First-principles data

[r2SCAN meta-GGA] Zr6GaC4 (Cmcm), (021) surface, ending in Zr over C, Zr, ZrC, Zr, Zr and ZrC: vacuum work function = 3.34 eV
[r2SCAN meta-GGA] InPt₂Sr₂ (001) surface (C2/c), outermost layer Sr, subsurface 2 Pt: vacuum work function = 2.22 eV